missing Si atom near the SiO2/4H-SiC(11-20) interface, 4H-SiC side of interface 1, depth 2.3 Å, site with 4 C neighbors / TASK (remark: one site in one model; the defect moves or rebonds away from this site; the same calculation in HSE06 missed its lab check) / (-1/-2) charge transition level above the VBM of 4H-SiC 1.37 eV